Relaxed structures from a DFT study of interstitial H near the interface of Si3N4 on GaN(1-100)

They can include metastable forms and reference structures, such as a clean host or a free molecule. Learned potentials proposed many of the starting structures, and made any amorphous part.

A periodic cell (Ga80H19N150Si50, charge +1), relaxed in r2SCAN:
299
Lattice="12.7344 0 0 0 10.3688 0 -0.7444 -0.0573 24.4299" pbc="T T T"
H 7.716 9.912 -0.002
Ga 4.706 2.41 0.473
Ga 10.938 2.437 0.531
Ga 7.794 2.588 0.456
N 4.552 4.47 0.518
N 1.419 9.6 0.615
Ga 1.447 2.5 0.7
N 10.842 4.454 0.742
N 1.308 4.571 0.686
N 7.699 4.604 0.7
N 10.844 9.686 0.693
Ga 10.835 7.722 0.934
Ga 4.566 7.752 0.935
N 4.741 9.691 0.858
Ga 1.279 7.696 0.953
Ga 7.721 7.713 0.969
N 7.773 9.65 0.983
N 9.343 1.947 1.544
Ga 12.529 10.325 1.536
N 3.096 1.926 1.602
N 12.535 1.911 1.567
N 6.264 1.986 1.587
Ga 2.961 5.133 1.6
Ga 9.357 0.009 1.745
Ga 6.119 5.123 1.699
Ga 9.287 5.131 1.745
Ga 12.445 5.133 1.71
N 2.92 7.084 1.746
Ga 3.041 10.334 1.652
Ga 6.229 0.049 1.807
N 6.108 7.059 1.838
N 9.289 7.069 1.879
N 12.419 7.095 1.851
N 2.974 4.508 3.446
N 12.528 9.711 3.425
Ga 12.521 2.534 3.455
Ga 3.026 2.554 3.46
Ga 6.187 2.566 3.469
Ga 9.342 2.551 3.453
N 6.131 4.504 3.514
N 9.311 4.49 3.548
N 12.496 4.485 3.517
N 2.979 9.693 3.475
Ga 2.943 7.732 3.58
Ga 6.133 7.746 3.627
Ga 12.478 7.754 3.633
N 6.17 9.707 3.591
N 9.358 9.708 3.555
Ga 9.314 7.747 3.653
N 1.403 1.926 4.371
N 4.595 1.925 4.412
N 7.765 1.927 4.414
N 10.937 1.919 4.397
Ga 1.374 5.136 4.417
Ga 4.541 5.15 4.441
Ga 1.378 10.342 4.39
Ga 10.962 10.341 4.433
Ga 7.722 5.149 4.47
Ga 10.911 5.137 4.471
N 1.357 7.093 4.48
N 4.526 7.102 4.494
N 7.716 7.098 4.528
N 10.904 7.091 4.535
Ga 4.557 10.344 4.451
Ga 7.767 10.348 4.48
Ga 1.389 2.554 6.244
N 1.377 9.695 6.228
Ga 10.936 2.548 6.268
Ga 4.576 2.565 6.27
Ga 7.753 2.561 6.277
N 1.383 4.505 6.257
N 4.554 4.516 6.274
N 7.725 4.508 6.293
N 10.914 4.497 6.298
Ga 1.366 7.737 6.31
Ga 4.543 7.748 6.325
Ga 7.723 7.744 6.348
N 4.546 9.703 6.271
N 7.755 9.697 6.287
N 10.954 9.691 6.265
Ga 10.908 7.733 6.351
N -0.195 1.911 7.187
N 2.976 1.928 7.185
N 6.159 1.935 7.21
N 9.347 1.916 7.196
Ga -0.213 5.13 7.201
Ga 2.967 5.15 7.211
Ga 9.314 5.136 7.231
Ga 6.14 5.155 7.228
N 2.952 7.102 7.222
N 6.128 7.108 7.244
N 9.308 7.088 7.247
N 12.513 7.085 7.219
Ga -0.192 10.327 7.193
Ga 2.952 10.342 7.182
Ga 6.151 10.35 7.17
Ga 9.356 10.332 7.179
Ga 2.983 2.579 9.037
N -0.208 4.48 9.033
Ga -0.241 7.72 9.046
Ga 2.953 7.751 9.048
N -0.18 9.675 9.025
N 2.96 9.706 9.011
N 6.152 9.719 8.977
N 9.345 9.674 8.985
Ga -0.19 2.53 9.052
Ga 9.346 2.547 9.054
Ga 6.164 2.587 9.07
N 2.985 4.526 9.053
N 6.146 4.53 9.062
N 9.294 4.494 9.065
Ga 9.286 7.721 9.081
Ga 6.133 7.765 9.078
Ga 4.567 0.028 9.872
Ga 7.757 -0.023 9.875
Ga 10.912 5.09 9.949
N 10.892 7.041 9.938
N 1.353 7.087 9.945
Ga 10.936 10.284 9.91
N 1.42 1.903 9.991
N 7.762 1.94 9.998
N 10.95 1.87 9.968
N 4.556 1.987 10.009
Ga 1.379 5.128 9.963
Ga 4.577 5.171 10.017
Ga 7.71 5.151 10.044
N 4.534 7.122 9.982
N 7.694 7.101 10.038
Ga 1.397 10.318 9.995
N 7.757 9.68 11.641
N 4.614 9.775 11.643
Ga 1.296 7.732 11.748
N 10.947 9.581 11.69
Ga 1.458 2.521 11.834
Ga 10.975 2.454 11.824
N 10.901 4.396 11.752
N 1.406 4.466 11.785
Ga 10.832 7.64 11.76
Ga 4.487 7.818 11.781
Ga 7.799 2.594 11.86
Ga 4.566 2.671 11.872
N 7.659 4.546 11.906
N 4.608 4.617 11.885
Ga 7.649 7.758 11.896
N 1.431 9.689 11.855
Ga 6.225 0.048 12.543
N 6.174 1.969 12.649
N -0.302 6.96 12.633
Ga 9.36 10.144 12.619
Ga -0.236 4.961 12.705
N 2.853 7.103 12.706
N 9.383 1.734 12.788
N -0.096 1.847 12.75
Ga 9.333 4.96 12.784
Ga 2.941 5.169 12.763
N 9.269 6.941 12.768
Ga -0.23 10.243 12.75
Ga 3.138 10.334 12.766
N 6 7.369 12.939
N 3.034 1.928 12.978
Ga 6.121 5.299 13.042
H 6.165 2.145 13.656
N 3.84 9.173 14.15
H 11.961 9.889 14.137
Si 2.669 7.987 14.228
N 8.967 9.206 14.211
N -0.312 4.042 14.348
Si -0.299 7.423 14.298
N 9.299 3.886 14.37
N 3.162 4.351 14.418
Si 9.279 7.548 14.443
Si 5.452 8.559 14.358
N 6.368 9.976 14.372
Si 9.58 2.195 14.505
Si -0.109 2.381 14.455
Si 2.911 2.663 14.643
N 1.055 8.455 14.617
N 6.018 5.001 14.997
N 10.881 7.515 14.965
N 11.165 1.779 15.129
Si 7.873 10.047 15.182
N 1.399 2.146 15.394
N 0.286 6.289 15.42
H 11.167 0.85 15.535
Si 4.473 4.426 15.523
N 8.425 6.329 15.501
N 8.575 1.238 15.624
N 2.875 7.151 15.691
N 4.271 2.653 15.804
Si -0.362 4.826 15.842
N 5.574 7.58 15.76
Si 9.178 4.689 15.852
Si 6.762 6.312 16.034
H 10.938 7.291 15.952
Si 1.273 7.445 16.091
H 7.322 3.528 16.452
N 10.777 4.851 16.515
N 7.687 9.053 16.547
Si 4.193 7.117 16.689
H 6.711 8.808 16.688
N 2.232 0.111 16.899
N 8.246 3.571 16.884
N 4.258 5.373 16.991
Si 1.617 1.758 17.129
H 1.591 4.867 17.103
N 0.648 4.512 17.23
Si 8.642 1.892 17.286
Si 4.424 2.242 17.464
N 0.797 8.019 17.574
H 9.908 9.776 17.574
Si 1.041 9.72 17.848
N 6.603 6.263 17.913
Si 8.533 9.474 17.943
N 12.047 9.95 17.944
N 4.782 0.603 18.032
N 2.844 2.528 18.138
Si 10.858 5.347 18.119
N 3.842 8.096 18.085
Si 3.434 9.842 18.099
N 5.621 3.291 18.233
N 7.741 0.675 18.305
N 0.234 2.006 18.268
N 10.096 2.121 18.27
Si 5.365 5.093 18.254
N 10.904 7.04 18.305
Si 12.081 8.214 18.465
Si 11.494 1.054 18.691
Si 0.358 3.706 18.704
H 2.308 6.208 18.864
Si 6.214 0.276 19.024
N 9.328 5.139 18.974
N 8.464 8.088 18.966
N 11.571 4.224 19.243
N 2.091 9.848 19.241
Si 6.864 7.517 19.273
Si 9.949 3.524 19.397
Si 9.534 6.847 19.386
Si 3.414 6.996 19.407
N 6.041 9.009 19.408
N 4.727 5.829 19.721
Si 2.762 2.883 19.85
Si 5.801 2.765 19.894
N 1.546 4.164 19.933
H 7.493 4.371 19.896
N -0.153 8.364 20.084
H 5.333 8.935 20.133
N 11.05 0.469 20.36
N 6.028 1.175 20.509
N 4.314 3.243 20.5
Si 1.474 8.929 20.511
N 6.947 3.849 20.587
N 2.804 7.814 20.82
N 9.443 2.834 20.924
H 12.068 3.33 20.892
N 2.108 1.807 20.992
N 9.975 6.889 21.007
N 6.873 7.222 21
Si 4.781 4.771 21.119
H 10.686 6.18 21.205
Si 11.864 9.51 21.164
H 2.749 1.104 21.335
H 7.004 6.263 21.286
Si 1.756 5.026 21.419
Si 10.6 1.709 21.55
N -0.653 2.559 21.555
N 0.691 9.799 21.805
Si 8.02 3.238 21.874
N 3.339 5.124 21.92
Si 0.912 2.231 22.111
Si 5.891 1.015 22.292
N 1.174 6.378 22.38
Si 9.784 7.827 22.386
Si 6.935 8.266 22.438
H 11.592 3.889 22.475
Si 2.627 7.495 22.517
N 10.983 9.058 22.536
N 8.515 9.032 22.64
N 1.223 3.883 22.672
N 5.593 4.857 22.684
N 5.738 9.59 22.669
N 11.467 4.846 22.843
N 7.12 2.108 22.907
N 8.456 4.606 22.851
N 2.684 9.2 23.11
N 10.145 1.321 23.193
H 2.071 3.807 23.228
N 4.427 1.265 23.302
Si 4.109 5.313 23.44
Si 9.833 10.02 23.388
Si 1.202 10.074 23.392
Si 0.277 5.287 23.474
Si 7.007 5.338 23.527
Si 4.192 9.933 23.538
N 1.01 1.391 23.567
Si 9.958 5.155 23.573
N 9.911 6.817 23.731
N 3.757 6.941 23.666
N 6.9 7.033 23.651
H -0.046 6.772 24.127

A periodic cell (Ga80H19N150Si50, net moment 1 μB), relaxed in r2SCAN:
299
Lattice="12.7344 0 0 0 10.3688 0 -0.7444 -0.0573 24.4299" pbc="T T T"
Ga 4.705 2.41 0.468
Ga 10.939 2.439 0.533
Ga 7.794 2.587 0.456
N 4.551 4.471 0.509
N 1.417 9.596 0.603
Ga 1.446 2.499 0.704
N 10.84 4.457 0.74
N 1.304 4.573 0.682
N 7.698 4.605 0.695
N 10.84 9.685 0.685
N 4.743 9.69 0.849
Ga 10.833 7.722 0.936
Ga 4.565 7.75 0.935
Ga 1.276 7.696 0.953
Ga 7.72 7.714 0.969
N 7.773 9.651 0.978
N 9.342 1.947 1.539
Ga 12.528 10.324 1.537
N 3.098 1.925 1.597
N 12.533 1.91 1.564
N 6.262 1.985 1.58
Ga 2.959 5.13 1.6
Ga 9.357 0.01 1.746
Ga 6.115 5.123 1.699
Ga 9.285 5.13 1.747
Ga 12.444 5.131 1.713
N 2.918 7.083 1.741
Ga 3.039 10.334 1.653
Ga 6.229 0.048 1.807
N 6.108 7.059 1.835
N 9.287 7.069 1.877
N 12.418 7.095 1.851
N 2.973 4.505 3.444
N 12.527 9.707 3.424
Ga 9.341 2.548 3.454
Ga 12.521 2.531 3.456
Ga 3.024 2.551 3.459
Ga 6.186 2.563 3.467
N 6.131 4.501 3.512
N 9.309 4.487 3.548
N 12.495 4.482 3.518
N 2.98 9.688 3.474
Ga 2.942 7.728 3.579
Ga 6.132 7.744 3.628
Ga 12.477 7.753 3.635
N 6.17 9.704 3.59
N 9.358 9.706 3.554
Ga 9.313 7.745 3.654
N 1.403 1.922 4.373
N 4.595 1.923 4.412
N 7.764 1.924 4.415
N 10.936 1.917 4.399
Ga 1.374 5.131 4.418
Ga 4.54 5.146 4.44
Ga 1.378 10.339 4.389
Ga 10.963 10.338 4.434
Ga 7.721 5.146 4.471
Ga 10.911 5.133 4.472
N 1.356 7.088 4.481
N 4.526 7.098 4.493
N 7.715 7.095 4.529
N 10.903 7.087 4.535
Ga 4.556 10.342 4.451
Ga 7.767 10.346 4.479
Ga 1.389 2.55 6.245
N 1.377 9.691 6.231
Ga 10.936 2.545 6.269
Ga 4.575 2.562 6.269
Ga 7.752 2.558 6.277
N 1.383 4.502 6.261
N 4.554 4.513 6.276
N 7.725 4.505 6.296
N 10.913 4.494 6.302
Ga 1.365 7.734 6.309
Ga 4.542 7.745 6.323
Ga 7.723 7.741 6.347
N 4.546 9.699 6.274
N 7.754 9.694 6.289
N 10.953 9.688 6.268
Ga 10.908 7.731 6.351
N -0.195 1.908 7.192
N 2.977 1.925 7.19
N 6.159 1.932 7.214
N 9.347 1.914 7.201
Ga -0.213 5.127 7.201
Ga 2.967 5.147 7.21
Ga 9.314 5.133 7.231
Ga 6.139 5.152 7.227
N 2.952 7.1 7.225
N 6.128 7.105 7.247
N 9.308 7.086 7.25
N 12.512 7.082 7.222
Ga -0.192 10.324 7.193
Ga 2.952 10.34 7.182
Ga 6.15 10.348 7.17
Ga 9.355 10.33 7.179
Ga 2.984 2.577 9.037
N -0.209 4.479 9.038
Ga -0.241 7.718 9.045
Ga 2.953 7.75 9.047
N -0.18 9.673 9.03
N 2.96 9.704 9.015
N 6.152 9.717 8.981
N 9.345 9.672 8.99
Ga -0.19 2.528 9.052
Ga 9.346 2.546 9.054
Ga 6.164 2.586 9.069
N 2.986 4.525 9.058
N 6.145 4.529 9.066
N 9.293 4.493 9.07
Ga 9.285 7.719 9.08
Ga 6.133 7.763 9.077
Ga 4.566 0.028 9.872
Ga 7.756 -0.023 9.874
Ga 10.912 5.089 9.949
N 10.892 7.041 9.942
N 1.353 7.085 9.948
Ga 10.937 10.283 9.91
N 1.42 1.902 9.996
N 7.762 1.939 10.003
N 10.949 1.868 9.973
N 4.556 1.986 10.014
Ga 1.379 5.127 9.962
Ga 4.577 5.17 10.017
Ga 7.709 5.15 10.044
N 4.534 7.121 9.985
N 7.693 7.1 10.043
Ga 1.398 10.318 9.994
N 7.757 9.681 11.645
N 4.614 9.776 11.647
Ga 1.296 7.734 11.747
N 10.948 9.583 11.694
Ga 1.46 2.522 11.834
Ga 10.975 2.454 11.823
N 10.901 4.397 11.757
N 1.406 4.467 11.79
Ga 10.832 7.642 11.76
Ga 4.488 7.819 11.78
Ga 7.798 2.595 11.859
Ga 4.566 2.672 11.871
N 7.658 4.548 11.911
N 4.609 4.619 11.89
Ga 7.648 7.758 11.895
N 1.432 9.69 11.861
Ga 6.224 0.051 12.543
N -0.303 6.962 12.638
Ga 9.359 10.145 12.619
N 6.174 1.971 12.654
Ga -0.236 4.962 12.704
N 2.853 7.105 12.71
Ga -0.23 10.245 12.75
N 9.384 1.733 12.793
N -0.095 1.849 12.754
Ga 9.333 4.96 12.784
Ga 2.942 5.17 12.764
N 9.269 6.943 12.774
Ga 3.137 10.335 12.767
N 5.998 7.373 12.944
N 3.034 1.929 12.986
Ga 6.122 5.301 13.041
H 6.166 2.148 13.661
H 11.967 9.893 14.141
Si 2.669 7.99 14.228
N 3.84 9.176 14.156
N 8.969 9.208 14.215
Si -0.299 7.426 14.3
N 9.299 3.887 14.373
N -0.311 4.043 14.35
N 3.16 4.354 14.422
Si 9.28 7.55 14.445
Si 5.453 8.56 14.357
N 6.368 9.977 14.375
Si 9.581 2.196 14.505
Si -0.108 2.382 14.456
Si 2.911 2.665 14.643
N 1.056 8.456 14.623
N 6.019 5.002 15.001
N 10.882 7.518 14.971
N 11.166 1.782 15.134
Si 7.873 10.049 15.183
N 1.399 2.15 15.398
N 0.285 6.291 15.424
H 11.169 0.85 15.534
Si 4.473 4.428 15.524
N 8.426 6.33 15.505
N 8.576 1.239 15.626
N 2.876 7.15 15.691
N 4.271 2.655 15.805
Si -0.361 4.827 15.843
N 5.576 7.582 15.762
Si 9.178 4.69 15.853
Si 6.762 6.312 16.035
H 10.938 7.294 15.957
Si 1.274 7.446 16.092
H 7.323 3.53 16.455
N 10.778 4.852 16.515
N 7.687 9.055 16.549
Si 4.194 7.118 16.689
H 6.713 8.805 16.687
N 2.233 0.113 16.898
N 8.247 3.572 16.887
N 4.258 5.375 16.993
Si 1.618 1.759 17.129
H 1.593 4.867 17.103
N 0.649 4.513 17.231
Si 8.645 1.893 17.286
Si 4.424 2.244 17.464
N 0.801 8.02 17.575
H 9.909 9.777 17.573
Si 1.043 9.721 17.846
N 6.604 6.264 17.914
Si 8.535 9.476 17.943
N 12.049 9.951 17.939
N 4.784 0.604 18.026
N 2.845 2.528 18.14
Si 10.859 5.35 18.118
N 3.842 8.098 18.084
Si 3.435 9.844 18.098
N 5.621 3.293 18.231
N 7.744 0.677 18.305
N 0.236 2.007 18.269
N 10.1 2.123 18.267
Si 5.364 5.094 18.255
N 10.906 7.042 18.302
Si 12.084 8.215 18.464
Si 11.495 1.054 18.69
Si 0.36 3.707 18.706
H 2.309 6.21 18.857
Si 6.215 0.278 19.02
N 9.33 5.141 18.97
N 8.466 8.089 18.963
N 11.573 4.227 19.24
N 2.092 9.851 19.239
Si 6.866 7.517 19.271
Si 9.952 3.525 19.396
Si 9.536 6.848 19.385
Si 3.412 6.997 19.406
N 6.044 9.01 19.402
N 4.725 5.83 19.719
Si 5.804 2.767 19.892
Si 2.763 2.886 19.853
N 1.548 4.166 19.931
H 7.498 4.37 19.889
N -0.15 8.365 20.081
H 5.343 8.939 20.136
N 11.048 0.466 20.353
N 6.027 1.176 20.501
N 4.316 3.245 20.497
Si 1.476 8.934 20.512
N 6.953 3.848 20.58
N 2.802 7.814 20.816
N 9.446 2.836 20.919
H 12.066 3.34 20.899
N 2.116 1.81 20.998
N 9.977 6.887 21.004
N 6.873 7.221 20.995
Si 4.777 4.774 21.119
H 10.681 6.173 21.206
Si 11.864 9.509 21.162
H 6.991 6.261 21.282
H 2.775 1.138 21.368
Si 1.753 5.028 21.423
Si 10.601 1.707 21.545
N -0.65 2.554 21.542
N 0.689 9.803 21.8
Si 8.022 3.239 21.871
N 3.337 5.124 21.918
Si 0.912 2.234 22.112
Si 5.892 1.014 22.288
N 1.173 6.382 22.378
Si 9.784 7.825 22.384
Si 6.937 8.265 22.437
H 11.586 3.89 22.48
Si 2.625 7.499 22.517
N 10.983 9.054 22.53
N 8.515 9.03 22.63
N 1.217 3.887 22.671
N 5.594 4.863 22.676
N 5.74 9.588 22.659
N 8.455 4.609 22.845
N 11.461 4.849 22.833
N 7.12 2.108 22.896
N 2.685 9.204 23.098
N 10.143 1.317 23.18
H 2.059 3.811 23.235
N 4.427 1.262 23.287
Si 4.108 5.315 23.439
Si 9.833 10.018 23.384
Si 1.202 10.076 23.39
Si 0.269 5.295 23.478
Si 7.007 5.338 23.526
Si 4.194 9.931 23.532
N 1.009 1.393 23.564
Si 9.956 5.155 23.574
N 6.901 7.034 23.647
N 9.909 6.818 23.728
N 3.76 6.946 23.659
H -0.066 6.764 24.125
H 6.975 9.86 24.425

A periodic cell (Ga80H19N150Si50, charge -1), relaxed in r2SCAN:
299
Lattice="12.7344 0 0 0 10.3688 0 -0.7444 -0.0573 24.4299" pbc="T T T"
H 7.707 9.899 0.004
Ga 4.681 2.419 0.453
Ga 10.942 2.429 0.54
Ga 7.785 2.586 0.455
N 4.596 4.45 0.535
N 1.424 9.594 0.614
Ga 1.432 2.481 0.697
N 7.69 4.597 0.698
N 10.839 9.669 0.694
N 1.198 4.417 0.809
N 10.805 4.439 0.766
Ga 1.289 7.666 0.909
Ga 4.544 7.738 0.924
Ga 10.84 7.704 0.938
N 4.738 9.681 0.862
Ga 7.709 7.699 0.967
N 7.768 9.639 0.989
Ga 2.901 5.129 1.475
Ga 12.534 10.297 1.527
N 3.098 1.903 1.609
N 9.333 1.934 1.55
N 12.51 1.861 1.59
N 6.256 1.978 1.587
Ga 3.033 10.32 1.64
Ga 9.356 -0.002 1.737
Ga 6.097 5.111 1.685
Ga 9.267 5.122 1.741
Ga 12.414 5.09 1.721
Ga 6.218 0.045 1.799
N 2.915 7.093 1.781
N 6.101 7.051 1.842
N 9.28 7.061 1.885
N 12.418 7.067 1.852
Ga 9.335 2.544 3.446
Ga 12.513 2.523 3.445
Ga 3.021 2.567 3.435
N 2.97 4.514 3.43
N 12.524 9.69 3.437
Ga 6.178 2.564 3.455
N 6.128 4.501 3.518
N 2.976 9.691 3.486
N 9.297 4.484 3.558
N 12.469 4.472 3.558
Ga 2.938 7.726 3.578
Ga 6.124 7.741 3.618
Ga 9.309 7.739 3.649
Ga 12.48 7.733 3.62
N 6.165 9.704 3.596
N 9.353 9.701 3.559
N 1.398 1.922 4.374
N 4.589 1.927 4.416
N 7.758 1.923 4.42
N 10.926 1.91 4.408
Ga 1.377 5.123 4.392
Ga 4.521 5.146 4.417
Ga 1.375 10.338 4.38
Ga 4.548 10.346 4.441
Ga 10.962 10.331 4.425
Ga 7.709 5.146 4.463
Ga 10.898 5.13 4.476
N 1.352 7.083 4.492
N 4.526 7.1 4.506
N 7.709 7.096 4.534
N 10.897 7.085 4.542
Ga 7.761 10.345 4.472
Ga 1.385 2.555 6.231
N 1.373 9.694 6.235
Ga 10.93 2.546 6.262
Ga 4.571 2.569 6.257
Ga 7.748 2.562 6.27
N 1.38 4.505 6.26
N 4.551 4.519 6.274
N 7.72 4.508 6.299
N 10.903 4.495 6.315
Ga 1.361 7.734 6.302
Ga 4.54 7.748 6.319
Ga 7.719 7.744 6.342
Ga 10.905 7.732 6.346
N 4.544 9.705 6.276
N 7.752 9.698 6.291
N 10.95 9.69 6.272
Ga 6.147 -0.016 7.165
N -0.199 1.913 7.192
N 2.973 1.93 7.188
N 6.155 1.938 7.214
N 9.341 1.917 7.203
Ga -0.215 5.128 7.193
Ga 9.307 5.137 7.231
Ga 2.963 5.15 7.2
Ga 6.133 5.157 7.22
N 2.949 7.104 7.226
N 12.508 7.084 7.225
Ga -0.194 10.328 7.188
Ga 2.949 10.344 7.175
Ga 9.353 10.333 7.175
N 6.126 7.111 7.25
N 9.303 7.09 7.252
Ga -0.192 2.533 9.048
Ga 2.982 2.583 9.029
N -0.21 4.484 9.036
Ga -0.243 7.722 9.042
Ga 2.951 7.755 9.043
N -0.183 9.679 9.029
N 2.959 9.711 9.013
N 6.152 9.724 8.979
N 9.345 9.678 8.99
Ga 6.163 2.592 9.065
Ga 9.344 2.55 9.052
N 2.984 4.531 9.053
N 6.145 4.535 9.063
N 9.291 4.497 9.072
Ga 9.284 7.724 9.078
Ga 6.132 7.769 9.074
Ga 4.566 0.034 9.868
Ga 7.756 -0.017 9.874
Ga 10.911 5.093 9.948
N 10.89 7.046 9.94
N 1.352 7.091 9.945
Ga 10.936 10.288 9.912
N 1.419 1.908 9.992
N 7.76 1.945 10.002
N 10.948 1.874 9.973
N 4.554 1.993 10.009
Ga 1.378 5.132 9.96
Ga 4.575 5.176 10.012
Ga 7.707 5.155 10.044
N 4.533 7.128 9.981
N 7.693 7.106 10.04
Ga 1.397 10.323 9.992
N 7.761 9.687 11.643
N 4.617 9.784 11.641
Ga 1.296 7.738 11.746
N 10.949 9.587 11.695
Ga 1.46 2.526 11.835
Ga 10.976 2.458 11.828
N 10.901 4.4 11.753
N 1.408 4.471 11.785
Ga 10.833 7.646 11.759
Ga 4.49 7.825 11.777
Ga 7.801 2.6 11.862
Ga 4.566 2.677 11.87
N 4.611 4.623 11.881
N 7.66 4.552 11.908
Ga 7.652 7.763 11.894
N 1.432 9.695 11.855
Ga 6.227 0.055 12.543
N -0.301 6.962 12.627
Ga 9.361 10.148 12.628
N 6.174 1.976 12.65
Ga -0.234 4.963 12.707
N 2.857 7.107 12.698
Ga 3.139 -0.028 12.764
N 9.384 1.738 12.795
N -0.094 1.854 12.752
Ga 9.334 4.964 12.789
Ga 2.945 5.173 12.762
N 9.272 6.948 12.767
Ga -0.227 10.249 12.757
N 6.003 7.376 12.931
N 3.037 1.933 12.978
Ga 6.123 5.305 13.045
H 6.163 2.152 13.657
N 3.843 9.176 14.141
H 11.965 9.904 14.145
Si 2.672 7.989 14.222
N 8.963 9.208 14.217
N -0.317 4.048 14.348
Si -0.293 7.421 14.293
N 9.298 3.889 14.372
N 3.171 4.356 14.414
Si 9.282 7.551 14.445
Si 5.456 8.566 14.355
N 6.371 9.984 14.371
Si 9.581 2.199 14.517
Si -0.102 2.389 14.461
N 1.059 8.456 14.601
Si 2.915 2.67 14.651
N 6.026 5.005 14.99
N 10.888 7.523 14.959
N 11.169 1.786 15.13
Si 7.874 10.054 15.194
N 1.403 2.16 15.393
N 0.296 6.288 15.409
Si 4.481 4.432 15.524
N 8.429 6.335 15.491
H 11.175 0.877 15.579
N 8.581 1.242 15.635
N 2.878 7.149 15.677
N 5.576 7.581 15.743
N 4.278 2.662 15.806
Si 9.182 4.693 15.857
Si -0.357 4.83 15.85
Si 6.769 6.322 16.036
H 10.945 7.318 15.95
Si 1.277 7.449 16.086
H 7.331 3.522 16.442
N 10.779 4.865 16.51
N 7.679 9.061 16.556
Si 4.196 7.125 16.681
H 6.7 8.833 16.705
N 2.228 0.123 16.875
N 8.251 3.574 16.881
N 4.267 5.382 16.983
Si 1.621 1.77 17.144
H 1.589 4.87 17.111
N 0.647 4.509 17.23
Si 8.652 1.899 17.312
Si 4.429 2.251 17.475
N 0.79 8.034 17.552
H 9.9 9.78 17.574
Si 1.035 9.736 17.835
N 6.619 6.267 17.887
N 12.039 9.965 17.924
N 4.79 0.606 18.017
Si 8.529 9.478 17.958
N 2.855 2.528 18.143
Si 10.86 5.358 18.121
N 3.849 8.118 18.054
Si 3.428 9.859 18.086
N 5.622 3.302 18.245
Si 5.378 5.102 18.249
N 7.739 0.68 18.318
N 0.237 2.015 18.266
N 10.104 2.132 18.283
N 10.902 7.054 18.294
Si 12.082 8.228 18.463
Si 11.507 1.06 18.715
Si 0.372 3.715 18.732
H 2.338 6.229 18.877
Si 6.204 0.287 19.038
N 9.333 5.146 18.976
N 8.463 8.087 18.968
N 11.581 4.247 19.235
N 2.082 9.87 19.215
Si 6.86 7.515 19.284
Si 9.98 3.537 19.427
Si 9.544 6.853 19.399
Si 3.437 7.038 19.404
N 6.042 9.014 19.416
N 4.776 5.883 19.697
Si 5.798 2.797 19.925
Si 2.762 2.905 19.87
N 1.576 4.182 19.901
H 7.542 4.343 19.885
N -0.135 8.387 20.062
H 5.326 8.938 20.137
N 11.056 0.465 20.367
N 5.992 1.189 20.512
N 4.314 3.313 20.511
Si 1.499 8.951 20.514
N 6.997 3.83 20.581
N 2.891 7.914 20.785
N 9.483 2.844 20.946
N 2.137 1.823 21.012
N 10.011 6.897 21.009
N 6.902 7.219 21.005
H 12.054 3.462 21.107
Si 4.752 4.85 21.121
H 10.749 6.214 21.208
Si 11.885 9.509 21.168
H 7.015 6.257 21.288
H 2.814 1.181 21.403
Si 1.709 5.039 21.438
N -0.599 2.546 21.528
Si 10.657 1.726 21.566
N 0.703 9.803 21.795
Si 8.05 3.239 21.885
N 3.327 5.306 21.866
Si 0.986 2.355 22.168
N 1.118 6.483 22.208
Si 5.893 1.011 22.306
Si 9.801 7.823 22.395
Si 6.948 8.263 22.448
Si 2.653 7.436 22.452
N 10.996 9.058 22.538
N 8.527 9.031 22.636
N 1.262 3.948 22.656
H 11.673 3.914 22.659
N 5.567 4.861 22.679
N 5.754 9.587 22.671
N 7.13 2.104 22.905
N 8.471 4.607 22.861
N 11.55 4.881 22.95
N 2.689 9.19 23.099
N 10.157 1.32 23.201
N 4.439 1.25 23.311
Si 4.048 5.318 23.444
Si 9.844 10.018 23.386
Si 1.221 10.082 23.377
Si 0.526 5.261 23.549
Si 6.997 5.326 23.518
Si 4.186 9.91 23.532
N 1.022 1.393 23.568
Si 10.005 5.153 23.588
N 3.831 6.988 23.641
N 6.915 7.025 23.65
N 9.894 6.817 23.737
H 0.014 6.817 24.071
H 1.909 5.711 24.18
